Calculations on Fe2O2(TeO3) in P21/c, no. 14 with HSE06, on the structure from r²SCAN+U, of the electrons alone, at long wavelengths yield a birefringence of 0.097 and an index of refraction (n) of 2.242.

Calculations on K2CuNbS4 in Fddd, no. 70 with an optimally tuned hybrid (PBE-based, with a spin-orbit correction) yield a theoretical E_g^dir − E_g (optimally tuned hybrid) of 0.22 eV.

With PBEsol, we obtain for Sc3Co2Ge3 in Cmcm, no. 63 (wavelength: 633, thickness: 10) a mean absorption cross section per unit volume of a small sphere in water at wavelengths from 400 to 700 nm of 14.8 μm² per μm³, a mean absorption cross section per unit volume of a small sphere in water at wavelengths from 700 to 1350 nm of 5.7 μm² per μm³ and an average interband ε_2 from 800 to 2500 nm of 32.2.

Calculations on sodium tetratellurite in P-1, no. 2 with r²SCAN yield a volumetric mass density of 4.96 g/cm^3, a decomposition energy (negative if stable) of -12 meV atom⁻¹ and an atomization energy per atom of 3.76 eV atom⁻¹.